Computed values

According to r2SCAN+rVV10, an m-Hf0.5Zr0.5O2 (011) slab in vacuum (P21/c, 8 cation layers) (alternating Hf and Zr planes, 5 H2O adsorbed per 38 Å² cell on each surface) (remark: not checked against measurements) has a tensile (+) or compressive (−) surface stress along the cell's 5.11 Å axis of -1.06 N/m, a surface stress τ transverse to the 5.11 Å unit-cell edge (τ > 0 tensile) of -0.05 N/m and a magnitude of the surface shear stress along the 5.11 Å cell edge of 0.43 N/m.
According to r2SCAN+rVV10, the reaction Ga* + 3 F* + 2 HCOOH(g) → Ga vacancy + GaF(HCOO)2(g) + 2 HF(g) at a top Ga atom (originally bonded to 5 F) on GaF3(01-12) at its fivefold site (2.01 nm² cell) (remark: this method missed its lab check on which materials etch) has a ΔE_rxn per atom removed (overall reaction) of 4.14 eV.
According to harmonic transition-state theory on r2SCAN+rVV10//rev-vdW-DF2, CH3CH(CH2)NC(CH2)N* → CH3C(CH2)NC(CH2)N* + H* on Ni/Si-terminated NiSi(111) (remark: the same calculation in rev-vdW-DF2 missed its lab check on barriers; a much lower path may exist) has a lg(k_fwd/s⁻¹) at 200 °C of -0.1, a lg(k_fwd/s⁻¹) at 300 °C of 2.3, a lg(k_fwd/s⁻¹) at 400 °C of 4.0 and a log10 of the reverse rate constant in s⁻¹ at 300 °C, per site at unit coverages of 0.3.
According to a mean-field microkinetic model on rev-vdW-DF2 (worse than guessing on published processes), thermal ALD of Ir on Ir(111) using Ir(C2H4)2(acac) and O2 (doses: 10 Pa for 2 s then 100 Pa for 10 s, with 5 s purges, acac: acetylacetonate) (remark: this model missed its lab check; the model has no sink for the precursor's carbon, so any that stays limits growth; etching; that may be false, as this functional puts deposition too far uphill; the outcome rests on a by-product's vapour pressure, which is very unsure; etching may be this functional's error) has a net growth per cycle (GPC) of Ir at 400 °C of -4.6 atoms/nm².
At the r2SCAN+rVV10 level, SiH4 on fluorinated m-ZrO2(-111), surface F density 18.0 × 10¹⁴ cm⁻² (adsorbed as the whole molecule, 0.75 per square nanometre) (remark: the surface is metastable, as it has a lower form) shows a deformation energy of the surface of 0.08 eV, an adsorbate deformation energy of 0.02 eV, an interaction energy of the deformed adsorbate and surface of -0.41 eV, a change in nonlocal dispersion energy on adsorption of -0.19 eV, a ΔZPE_ads of 0.06 eV and a highest harmonic vibrational frequency of the adsorbate of 2274 1/cm.
According to r2SCAN-D4//ωB97X-D3(BJ), the gas-phase EI fragmentation HfH3Cl + e⁻ → [HfH2Cl]⁺ + H + 2e⁻ (remark: not checked against measurements) has a thermochemical onset at 0 K of 10.71 eV.
According to r2SCAN+rVV10, the reaction HCl(g) → Cl(surface) + 1/2 H2(g) on initially bare Mo(100), after adsorbing 20.2 Cl per nm² (0.79 nm² cell) (remark: this method missed its lab check; a rebuilt layer, which a real surface needn't reach; r2SCAN+rVV10's magnetism here may be an artefact) has an average ΔE of reaction over the coverage range from zero to the present coverage of -1.05 eV.
At the r2SCAN+rVV10 level, P42/nmc tetragonal HfO2, Dy on 18.8% of cation sites, compensating O vacancies on 4.69% of O sites (relaxed lattice parameters and positions (zero stress), one Hf26Dy6O61 SQS, no configurational averaging) (remark: not checked against measurements; the tetragonal cell is distorted, and is tetragonal only on average; nearer to cubic than to tetragonal) shows a shortest lattice parameter of the pseudocubic cell of 5.111 Å, a second-longest pseudocubic lattice parameter of 5.120 Å and a longest pseudocubic lattice constant of 5.143 Å.
At the r2SCAN-D4/SMD//B3LYP-D4 level, the splitting of the silicon–nitrogen bond of Si(OH)2-NH in the Si(OH)2NH(SiH2NH)3 ring, a molecular model of silicon nitride, through H3O⁺-mediated acid hydrolysis in water (microsolvated by 3 extra waters, 1 mol/L etchant, associative route) (remark: this method missed its lab check; in ωB97M-V/SMD it lies below a neighboring minimum, so is no barrier from that side) shows a ΔG of TS2 vs. separated reactants (H transfer, 25 °C) of 30.7 kJ/mol and a Gibbs free energy change from the isolated reactants to transition state 3 (silicon–nitrogen bond scission) at 25 °C of 39.1 kJ/mol.
At the scalar-relativistic ωB97M-V level, the isolated neutral Se–Pt diatomic system (lowest-lying state found, measured from the free-atom dissociation limit) (remark: not checked against measurements; lacks spin-orbit coupling, which matters here) shows a pair potential V(r) at r = 1.8 Å of -0.257 eV and a pair potential V(r) at r = 2 Å of -3.001 eV.
At the HSE06 on r2SCAN geometries level, an In atom (bonded to 6 O; to 5 O without the defect; 2.61 Å from the defect) at interstitial H (charge +1; as a hydroxyl; nearest metals In at 2.5 Å, Zn at 2.6 Å, In at 2.6 Å, Zn at 2.7 Å and Ga at 2.9 Å) in low-density a-InGaZnO4 (ρ = 5.53 g/cm³) (remark: such values missed their lab check, which had only other elements; a learned potential made the glass; includes a lasting rearrangement of the glass) shows a ¹¹⁵In quadrupolar coupling constant C_Q of 194 MHz.
At the PBEsol ΔSCF on r2SCAN+rVV10 geometries level, a Si atom (in Cl2HOSi; bonded to O and 2 Cl, and to O of the surface) of the adsorbed product of the step O-SiCl3* + H2O → O-SiCl2(OH)* + HCl (earlier: SiCl4 binds at O-H and loses Cl as HCl) on α-cristobalite SiO2(101) with 4.9 single silanols per nm² (coverage 0.61 per nm²) (remark: not checked against measurements; the product may have lower forms) shows a silicon 2p3/2 core-electron binding energy shift (ΔCEBE) from Si bonded to 4 Cl in gaseous SiCl4 of -1.13 eV.